Ga1 In1 Mg1 O4 (#160), -2% (0001) biaxial strain
functional: PBEsol
energy relative to the unstrained structure: 8.968 meV/atom
⟨σ∥⟩ (tension positive): -5.960 GPa

In3 Li1 Mn4 Sn4 (#107)
functional: PBEsol
magnetic moment per atom: 0.94 μ_B/atom

Be3Hg2ZnS6 (P3m1), -3.6% biaxial strain in the (0001) plane
functional: HSE06
calculated lowest direct bandgap: 0.586 eV

Al3 Bi1 In3 P5 (#156)
functional: PET-MAD-S 1.6 (machine-learned potential)
remark: without LO-TO splitting
top zone-centre optical mode: 447 1/cm

Ag1 Cu1 Se4 Si1 Zn1 (#82), -0.5% (100) biaxial strain
functional: r2SCAN
lowest Γ-point phonon frequency excluding acoustic modes (imaginary reported as negative): 46.74 1/cm

Pt5 Ta1 (#12)
functional: PBEsol
E_f: -0.54 eV per atom

H1 Mg2 P1 (#166)
functional: vdW-DF
bulk modulus: 44 GPa

IrAl3 (P-3m1)
functional: HSE06
density of states within about 0.2 eV of the Fermi energy: 0.359 states/eV per atom

ordered InP0.8As0.2 (#82)
functional: GFN1-xTB (tight binding)
Hill shear modulus: 23.19 GPa
E_Hill: 62.13 GPa
C11: 90.36 GPa
C12: 48.76 GPa
C13: 54.18 GPa
C33: 85.76 GPa

Cd3 Mg3 Se2 Te4 (#156)
functional: r2SCAN
calculated lowest direct bandgap: 1.482 eV

B5N2P2As (R3m)
functional: r2SCAN+SOC
volume: 9.8 Å³/atom

As1 In5 N1 P3 (#44)
functional: LDA
calculated E_gap: 0.00 eV